First-principles data

Task: estimate the LAK on r2SCAN geometries result for an O atom (bonded to 2 In, 1 Ga and 1 Zn; 2.01 Å from the defect) at interstitial H (charge +1; as a hydroxyl; nearest metals Zn at 2.2 Å, In at 2.5 Å, In at 2.6 Å, Ga at 2.6 Å and In at 2.7 Å) in a-InGaZnO₄ (remark: such values missed their lab check; a learned potential made the glass).
Answer: ¹⁷O quadrupole coupling C_Q (eQV_zz/h) 4.13 MHz